Computed values

Task: estimate the r2SCAN meta-GGA result for monoclinic Li<sub>2</sub>BaMgTe<sub>3</sub> [C2/m].
Answer: incompressibility 26 GPa

Task: estimate the HSE06 hybrid DFT result for Li3Ba2AgTe4 [P-3m1].
Answer: computed E<sub>g</sub> (direct) 2.46 eV and computed band-gap energy (incl. SOC) 2.20 eV

Q: What does r2SCAN meta-GGA give for Cu7Zr16N16Se12 [R3m]?
A: The E<sub>form</sub> is -1.47 eV per atom.

Task: estimate the r2SCAN meta-GGA result for Cu3TiO4 [C2/m].
Answer: shear modulus G 37 GPa and Young's modulus (Y) 99 GPa

Task: estimate the DFT (PBEsol) result for hexagonal Ta<sub>4</sub>C<sub>2</sub>As [P6<sub>3</sub>/mmc].
Answer: ρ<sub>calc</sub> 14.20 g/cm3, E<sub>compound</sub> − E<sub>competing</sub> phases 23 meV atom⁻¹ and DOS at E<sub>F</sub> 0.34 per eV per atom

Task: estimate the r2SCAN+U result for orthorhombic InMoO<sub>4</sub> [Cmmm].
Answer: ΔG_OH* 0.15 eV, oxygen evolution overpotential η 1.56 V, free energy change from *OH to *O 0.60 eV and unsigned offset of the step free energy ΔG(OH → O) from 1.6 eV 1.00 eV

Q: What does r2SCAN meta-GGA give for rhombohedral NiCo<sub>3</sub>Ge<sub>6</sub>Te<sub>6</sub> [R-3]?
A: The E<sub>form</sub> is -0.13 eV per atom.

Q: What does r2SCAN meta-GGA give for the (0001) surface plane of rhombohedral Ti<sub>3</sub>Os<sub>5</sub>Ge<sub>2</sub> [R-3m] (remark: may be polar)?
A: The surface formation energy is 2.88 J/m2.

Q: What does rev-vdW-DF2 give for tetragonal Nb<sub>3</sub>MoTe<sub>2</sub> [P4mm]?
A: The E<sub>form</sub> is -0.22 eV per atom.

Q: What does HSE06 hybrid DFT give for trigonal Ca<sub>2</sub>Mg<sub>4</sub>P<sub>3</sub>Cl<sub>3</sub> [P-3]?
A: The computed E<sub>g</sub> (direct) is 3.57 eV, the ρ<sub>calc</sub> is 2.13 g/cm3 and the E<sub>compound</sub> − E<sub>competing</sub> phases is 36 meV atom⁻¹.

Q: What does r2SCAN+rVV10 give for hexagonal Ba<sub>5</sub>Bi<sub>3</sub> [P6<sub>3</sub>/mcm] (no spin)?
A: The ρ<sub>calc</sub> is 6.14 g/cm3, the cohesive energy E<sub>c</sub> is 3.48 eV per atom and the DOS at E<sub>F</sub> is 0.443 per eV per atom.
In experiments on Ba5Bi3 (Mn5Si3 type, P63/mcm), the density is 6.31 g/cm³ (X-ray diffraction).

Task: estimate the r2SCAN meta-GGA result for orthorhombic KYZrO<sub>4</sub> [Pmc2<sub>1</sub>].
Answer: ρ<sub>calc</sub> 4.70 g/cm3, E<sub>compound</sub> − E<sub>competing</sub> phases 2 meV atom⁻¹ and cohesive energy E<sub>c</sub> 6.51 eV per atom

Q: What does r2SCAN+rVV10 give for monoclinic RhIr<sub>2</sub>S<sub>4</sub> [C2/m]?
A: The volume is 15.9 A^3/atom.

Task: estimate the r2SCAN meta-GGA result for trigonal yttrium oxytelluride [P-3m1].
Answer: ρ<sub>calc</sub> 5.89 g/cm3, E<sub>compound</sub> − E<sub>competing</sub> phases 88 meV atom⁻¹ and cohesive energy E<sub>c</sub> 6.41 eV per atom

Task: estimate the r2SCAN+U result for Sr3Ca2V3O13 [P-1].
Answer: ρ<sub>calc</sub> 3.86 g/cm3 and E<sub>compound</sub> − E<sub>competing</sub> phases 12 meV atom⁻¹

Q: What does r2SCAN meta-GGA give for the (100) surface plane of tetragonal YSc<sub>2</sub>CdN [P4/mmm]?
A: The surface formation energy is 1.31 J/m2.